Formula, Space group, System, Functional, Remark, Result
HfSnSe2Te2, Pm, -, rev-vdW-DF2, -, volume 29.1 Å³/atom
SiGe, C2/m, +1.5% biaxial strain in the (100) plane, PBEsol, -, "hole mass (harmonic mean over directions) 0.128 m_e; energy relative to the unstrained cell 5.397 meV/atom; mean in-plane stress, positive in tension 2.640 GPa"
C2HfSi, R3m, "(0001)-plane biaxial strain: +2.25%, cell clamped out of plane", PBE, without LO-TO splitting, top optical phonon 733 cm-1
TaWMo2As4 (tantalum tungsten molybdenum arsenide), Pmm2, -, PBE, -, volume 16.7 Å³/atom